Computed values

Within DFT (PBE), the (0001) surface of TiSe2 (P-3m1) is found to have a surface formation energy of 0.01 J/m².

rhombohedral Li2BaTh3Ge4 (R-3m, No. 166) was studied in DFT (r2SCAN), where its density ρ equals 7.19 g/cc, its E_compound − E_competing phases equals 4 meV atom⁻¹, its cohesive energy of the solid equals 4.58 eV atom⁻¹ and its electronic DOS g(EF) equals 0.23 per eV per atom.

Within hybrid DFT (HSE06), orthorhombic Ca2MgSb2 (Pnma, No. 62) is found to have a calculated bandgap of 1.01 eV.

Within DD-r2SCANH, rhombohedral Mg2ScAlO5 (R3m, No. 160) is found to have a DD-r2SCANH minimum direct gap minus fundamental gap of 0.00 eV.

Ge with 5% Si, doped with 10^20.11 cm⁻³ Ga, grown at 700 °C was studied in VASP (PBEsol), where its log₁₀ of the free-hole density nh in cm⁻³ equals 20.11.

Within PET-MAD, by classical dynamics, orthorhombic RbLi3ZnO3 (Cmme, No. 67) (element: Li, temperature: 600, vacancies: 2) is found to have an Arrhenius barrier E_act for Li diffusion at a vacancy fraction of 2% on Li sites, by MD with a universal ML force field of 0.41 eV.

tetragonal KBiF4 (P4/mmm, No. 123) was studied in DFT (r2SCAN), where its atomic volume equals 16.4 Å3/atom.

monoclinic HfTeO4 (P21/c, No. 14) was studied in r2SCAN+D4, where its formation energy equals -2.47 eV atom⁻¹.